First-principles data

| Crystal | Space group | Functional | Result |
|---|---|---|---|
| Ba$_2$RhPtZn$_6$ | Fm$\bar{3}$m | r²SCAN | ε″ (interband, 3 eV) 15; ε″ (interband, 5 eV) 6.6 |
| MoCr$_2$PtN | P4/mmm | r²SCAN | ε″ (interband, 0.5 eV) 44; ε″ (interband, 0.75 eV) 43; ε″ (interband, 1 eV) 41; ε″ (interband, 1.25 eV) 30; ε″ (interband, 1.5 eV) 32; ε″ (interband, 2 eV) 20 |
| Ba2Zn4In3Ge | P-4m2 | r²SCAN | ε″ (interband, 3 eV) 14; ε″ (interband, 5 eV) 5.4 |
| Ti3IrAl2C | Fd-3m | r²SCAN | ε″ (interband, 0.5 eV) 114; ε″ (interband, 0.75 eV) 52; ε″ (interband, 1 eV) 34; ε″ (interband, 1.25 eV) 25; ε″ (interband, 1.5 eV) 20; ε″ (interband, 2 eV) 17 |
| Ni3Au2Ga8 | Cmmm | r²SCAN | ε″ (interband, 3 eV) 14; ε″ (interband, 5 eV) 7.0 |
| La$_4$BiPSe$_2$ | P2/m | r2SCAN+rVV10 | ε″ (interband, 3 eV) 6.8; ε″ (interband, 5 eV) 7.5 |
| Y$_2$RhIr | P4/mmm | r²SCAN | ε″ (interband, 3 eV) 8.5; ε″ (interband, 5 eV) 11 |
| Zr3CuAu2Al3 | P-62m | r²SCAN | ε″ (interband, 3 eV) 12; ε″ (interband, 5 eV) 11 |
| FeRh$_4$Zn$_2$Sn | P4/mmm | r²SCAN | ε″ (interband, 0.5 eV) 31; ε″ (interband, 0.75 eV) 25; ε″ (interband, 1 eV) 25; ε″ (interband, 1.25 eV) 24; ε″ (interband, 1.5 eV) 23; ε″ (interband, 2 eV) 24 |
| MgRhCuIn | F$\bar{4}$3m | r²SCAN | ε″ (interband, 3 eV) 11; ε″ (interband, 5 eV) 6.6 |
| Ag$_2$CuS$_2$ | Immm | r²SCAN | ε″ (interband, 3 eV) 4.1; ε″ (interband, 5 eV) 6.5 |
| Ti$_2$NiPdCu$_2$In$_2$ | P$\bar{4}$m2 | r²SCAN | ε″ (interband, 3 eV) 20; ε″ (interband, 5 eV) 9.4 |
| Sc2Ni2Zn3 | C2/m | r²SCAN | ε″ (interband, 0.5 eV) 76; ε″ (interband, 0.75 eV) 54; ε″ (interband, 1 eV) 42; ε″ (interband, 1.25 eV) 28; ε″ (interband, 1.5 eV) 20; ε″ (interband, 2 eV) 16 |
| beta-IrSn$_4$ | - | r²SCAN | ε″ (interband, 0.5 eV) 48; ε″ (interband, 0.75 eV) 50; ε″ (interband, 1 eV) 36; ε″ (interband, 1.25 eV) 37; ε″ (interband, 1.5 eV) 31; ε″ (interband, 2 eV) 29 |
| LaAg8Ga4 | I4/mmm | r²SCAN | ε″ (interband, 3 eV) 8.3; ε″ (interband, 5 eV) 4.8 |
| Ir$_2$ZrIn | I4/mmm | r²SCAN | ε″ (interband, 3 eV) 19; ε″ (interband, 5 eV) 14 |
| Sr3Au2Zn3 | Cmcm | r²SCAN | ε″ (interband, 3 eV) 5.2; ε″ (interband, 5 eV) 3.5 |
| La2Cu4ZnGa3 | P-4m2 | r²SCAN | ε″ (interband, 3 eV) 8.3; ε″ (interband, 5 eV) 8.1 |
| MgNb$_3$S$_6$ | P6$_3$22 | r²SCAN | ε″ (interband, 0.5 eV) 0.46; ε″ (interband, 0.75 eV) 0.03; ε″ (interband, 1 eV) 0.00; ε″ (interband, 1.25 eV) 0.13; ε″ (interband, 1.5 eV) 0.65; ε″ (interband, 2 eV) 3.1 |
| YZn$_2$Ga | Amm2 | r²SCAN | ε″ (interband, 3 eV) 18; ε″ (interband, 5 eV) 7.3 |
| Y$_2$Rh$_4$ZnGa$_3$ | P$\bar{4}$m2 | r²SCAN | ε″ (interband, 0.5 eV) 55; ε″ (interband, 0.75 eV) 49; ε″ (interband, 1 eV) 39; ε″ (interband, 1.25 eV) 34; ε″ (interband, 1.5 eV) 29; ε″ (interband, 2 eV) 17 |
| RhPdCuAl | F$\bar{4}$3m | r²SCAN | ε″ (interband, 3 eV) 11; ε″ (interband, 5 eV) 4.8 |
| PtPS | P2$_1$3 | r²SCAN | ε″ (interband, 3 eV) 11; ε″ (interband, 5 eV) 8.4 |
| Sc$_5$Pt$_4$In | P4/mmm | r²SCAN | ε″ (interband, 0.5 eV) 40; ε″ (interband, 0.75 eV) 16; ε″ (interband, 1 eV) 15; ε″ (interband, 1.25 eV) 14; ε″ (interband, 1.5 eV) 12; ε″ (interband, 2 eV) 8.8 |